Calculated properties

According to DD-r2SCANH, trigonal B2BaF8 (P-3m1, no. 164) has a calculated lowest direct bandgap of 14.09 eV.
At the HSE06+D3 level, C2Cl16Si6 (P-1) (at 3 GPa) shows an a of 8.154 Å, a lattice parameter b of 8.540 Å, a cell parameter along the c axis of 8.688 Å, a mass density of 2.441 g/cm³, an average nearest-neighbor distance of 1.971 Å and a min. Si–1NN distance of 1.884 Å.
At the HSE06 hybrid DFT level, tetragonal AgCd2GaS4 (I-42m, no. 121) shows a calculated band gap of 2.12 eV. Measurements on AgCd2GaS4 (orthorhombic, Pmn21) find an optical gap of 2.15 eV (300 K).
At the HSE06 hybrid DFT level, tetragonal strontium lanthanum aluminate (I4mm, no. 107) (remark: doubtful) shows a hole effective mass (harmonic mean over directions) of 1.724 m_0.
According to r2SCAN+rVV10, monoclinic Ge4Se3Te (Pm, no. 6) (+1.6% uniaxial deformation along [010]) has an a of 4.510 Å, a lattice parameter b of 3.951 Å, a cell parameter along the c axis of 11.16 Å, a mass density of 5.469 g/cm³, an average nearest-neighbor distance of 2.571 Å and a min. Se–1NN distance of 2.531 Å.
At the BLYP level, trigonal Co2Pt7 (P-31m, no. 162) (keeping the Rh2Pt7 lattice) shows an average DOS within approximately ±0.2 eV of the Fermi level of 1.222 states/eV per atom, a spin polarisation near the Fermi level of -39.86 % and a max. atomic spin moment ms of 2.022 μ_B.
At the r2SCAN+D3(BJ) level, C2H6Cl5SeTa (Cmc21) (+2% biaxial strain in the (001) plane) shows a mean atomic volume of 17.6 Å³/atom.
At the r2SCAN+rVV10 level, Hf2S (P63/mmc) shows a calculated band gap of 0.00 eV.
At the Hartree-Fock level, orthorhombic F5FrMnTl (Pmmm, no. 47) shows a magnetic moment of 0.00 μB/atom.
At the r2SCAN meta-GGA level, tetragonal HfSe4Sr2 (I4/mmm, no. 139) shows a mean atomic volume of 29.4 Å³/atom.
At the WC level, rhombohedral CoO6WY2 (R-3, no. 148) shows a max. atomic spin moment ms of 1.939 μ_B.
At the PBEsol+DMFT level, hexagonal iron monoboride (P-6m2, no. 187) (+0.75% uniaxial deformation along [1-100]) shows a calculated band gap of 0.00 eV. In experiments on unstrained FeB (Pnma), the band gap is 0 eV (a metal, no gap).
At the EAM (force field) level, orthorhombic AlTi6W5 (Immm, no. 71) (+1.5% uniaxial deformation along [100]) shows a mean atomic volume of 16.9 Å³/atom.
At the HSE06 hybrid DFT level, Nb2Mo5 (I4/mmm) shows an average DOS within approximately ±0.2 eV of the Fermi level of 0.399 states/eV per atom.
According to AM05, triclinic AlGaLi2Se2Te2 (P1, no. 1) (remark: doubtful) has a hole effective mass (harmonic mean over directions) of 0.744 m_0.
According to DFT (PBEsol), monoclinic AlF6Pd (C2/m, no. 12) (remark: doubtful: it includes the strain energy of another functional's geometry) has an E_form of -2.23 eV/atom.
At the r2SCAN meta-GGA level, PdMoO4 (P2/c) shows an average nearest-neighbor distance at the 6-coordinate Pd site of 2.149 Å.
According to vdW-DF-cx, MgSc5Ni3Au3 (Imm2) has an average DOS within approximately ±0.4 eV of the Fermi level of 0.649 states/eV per atom.
According to HSE06 hybrid DFT, KClF6 (R-3m) (-0.8% biaxial strain in the (11-20) plane) has an a of 5.401 Å, a cell parameter along the c axis of 14.75 Å, a mass density of 2.502 g/cm³, an average nearest-neighbor distance of 1.930 Å, a min. K–1NN distance of 3.051 Å and a first-shell K bond distance (max.) of 3.085 Å.
At the DFT (PBEsol) level, rhombohedral CoCu5Pt (R3m, no. 160) ((0001)-plane biaxial strain: -2.4%) shows a calculated band gap of 0.00 eV.
At the DFT (PBEsol) level, trigonal Co2Ga3 (P-3m1, no. 164) (+2% uniaxial deformation along [0001]) shows a mean atomic volume of 13.6 Å³/atom.
According to r2SCAN meta-GGA, rhombohedral C2Y3 (R-3m, no. 166) (at 5 GPa) has an a of 3.565 Å, a cell parameter along the c axis of 27.12 Å, a mass density of 4.851 g/cm³, an average nearest-neighbor distance of 2.404 Å and an average distance from the Y site to the atoms in its nearest-neighbour shell of 2.474 Å.
According to HSEsol, orthorhombic Co2Cu3Pd2 (Imm2, no. 44) (+1% uniaxial deformation along [100]) has an average DOS within approximately ±0.2 eV of the Fermi level of 0.294 states/eV per atom, a spin polarisation near the Fermi level of -32.07 % and a max. atomic spin moment ms of 2.397 μ_B.
At the r2SCAN meta-GGA level, YAgSi (P63/mmc) shows an E_form of -0.61 eV/atom.
At the DFT (PBEsol) level, PuRh3 (Pm-3m) (+3% biaxial strain in the (110) plane, other dimensions held) shows a calculated band gap of 0.00 eV. In the lab, unstrained PuRh3 (AuCu3 type, Pm-3m) shows a band gap of 0 eV (metallic, no gap).
At the DFT (PBEsol) level, tetragonal Cu3Mg4Ru (P4/mmm, no. 123) shows a bulk modulus of 89 GPa.
According to HSE06 hybrid DFT, Cu3AgZn (C2/c) has a calculated band gap of 0.00 eV.
At the rev-vdW-DF2 level, monoclinic Mg2O4S (P2/c, no. 13) shows a mean atomic volume of 15.4 Å³/atom.
According to rVV10, trigonal Pt2S3Se3Ti (P3m1, no. 156) has a calculated band gap of 0.00 eV.
According to r2SCAN meta-GGA, monoclinic Mo2O8V (C2/m, no. 12) (keeping the TaMo2O8 lattice) has an average DOS within approximately ±0.4 eV of the Fermi level of 0.186 states/eV per atom, a spin polarisation near the Fermi level of 97.63 % and a max. atomic spin moment ms of 0.911 μ_B.
According to rSCAN, tetragonal BiOS (I4/mmm, no. 139) (remark: doubtful: it includes the strain energy of another functional's geometry) has an E_form of -0.93 eV/atom.
According to r2SCAN meta-GGA, tetragonal Hf6P2TiZr (P4/mmm, no. 123) has an E_form of -0.25 eV/atom.